{"formula": "tetragonal CaCo2Ga2", "sg": "No. 139", "xc": "r²SCAN", "Drude plasma frequency [eV]": 1.75, "rms Fermi velocity ⟨v_F²⟩^(1/2) [×10⁵ m/s]": 2.82, "resistivity–mean free path product (ρλ) [×10⁻¹⁶ Ω m²]": 47.0, "ħω_p,min [eV]": 0.76, "plasma frequency along the direction where it is highest [eV]": 2.08, "electrical resistivity times electron mean free path (ρ·λ) for transport along the best axis [×10⁻¹⁶ Ω m²]": 33.7}
{"formula": "Sc2GeSi", "sg": "P21/m", "xc": "r²SCAN", "Drude plasma frequency [eV]": 3.82, "rms Fermi velocity ⟨v_F²⟩^(1/2) [×10⁵ m/s]": 4.74, "resistivity–mean free path product (ρλ) [×10⁻¹⁶ Ω m²]": 16.4, "ħω_p,min [eV]": 2.04, "plasma frequency along the direction where it is highest [eV]": 5.69, "electrical resistivity times electron mean free path (ρ·λ) for transport along the best axis [×10⁻¹⁶ Ω m²]": 7.39}
{"formula": "tetragonal Rh2InGa", "sg": "No. 123", "xc": "r²SCAN", "Drude plasma frequency [eV]": 4.83, "rms Fermi velocity ⟨v_F²⟩^(1/2) [×10⁵ m/s]": 6.45, "resistivity–mean free path product (ρλ) [×10⁻¹⁶ Ω m²]": 15.1, "ħω_p,min [eV]": 4.39, "plasma frequency along the direction where it is highest [eV]": 5.59, "electrical resistivity times electron mean free path (ρ·λ) for transport along the best axis [×10⁻¹⁶ Ω m²]": 10.1}
{"formula": "orthorhombic DyCoSn", "sg": "No. 62", "xc": "r²SCAN", "Drude plasma frequency [eV]": 1.54, "rms Fermi velocity ⟨v_F²⟩^(1/2) [×10⁵ m/s]": 1.96, "resistivity–mean free path product (ρλ) [×10⁻¹⁶ Ω m²]": 45.3, "ħω_p,min [eV]": 1.46, "plasma frequency along the direction where it is highest [eV]": 1.60, "electrical resistivity times electron mean free path (ρ·λ) for transport along the best axis [×10⁻¹⁶ Ω m²]": 44.4}
{"formula": "rhombohedral CoNi", "sg": "No. 166", "xc": "r²SCAN", "Drude plasma frequency [eV]": 7.53, "rms Fermi velocity ⟨v_F²⟩^(1/2) [×10⁵ m/s]": 4.80, "resistivity–mean free path product (ρλ) [×10⁻¹⁶ Ω m²]": 5.06, "ħω_p,min [eV]": 6.76, "plasma frequency along the direction where it is highest [eV]": 7.89, "electrical resistivity times electron mean free path (ρ·λ) for transport along the best axis [×10⁻¹⁶ Ω m²]": 4.37}
{"formula": "Pt12AuSb3", "sg": "P4/mmm", "xc": "r²SCAN", "Drude plasma frequency [eV]": 2.14, "rms Fermi velocity ⟨v_F²⟩^(1/2) [×10⁵ m/s]": 2.67, "resistivity–mean free path product (ρλ) [×10⁻¹⁶ Ω m²]": 30.7, "ħω_p,min [eV]": 1.96, "plasma frequency along the direction where it is highest [eV]": 2.23, "electrical resistivity times electron mean free path (ρ·λ) for transport along the best axis [×10⁻¹⁶ Ω m²]": 29.2}
{"formula": "monoclinic Sr2GaSnP", "sg": "No. 11", "xc": "r2SCAN+rVV10", "Drude plasma frequency [eV]": 0.42, "rms Fermi velocity ⟨v_F²⟩^(1/2) [×10⁵ m/s]": 2.64, "resistivity–mean free path product (ρλ) [×10⁻¹⁶ Ω m²]": 872, "ħω_p,min [eV]": 0.22, "plasma frequency along the direction where it is highest [eV]": 0.62, "electrical resistivity times electron mean free path (ρ·λ) for transport along the best axis [×10⁻¹⁶ Ω m²]": 463}
{"formula": "hexagonal Ti4C2SeS", "sg": "No. 187", "xc": "r²SCAN", "Drude plasma frequency [eV]": 2.53, "rms Fermi velocity ⟨v_F²⟩^(1/2) [×10⁵ m/s]": 3.67, "resistivity–mean free path product (ρλ) [×10⁻¹⁶ Ω m²]": 32.9, "ħω_p,min [eV]": 2.27, "plasma frequency along the direction where it is highest [eV]": 2.66, "electrical resistivity times electron mean free path (ρ·λ) for transport along the best axis [×10⁻¹⁶ Ω m²]": 29.5}